Q: What does PBE+U give for SrPrMn2O6 (space group Pmn21, #31)?
A: The V/N is 11.9 Å³ per atom.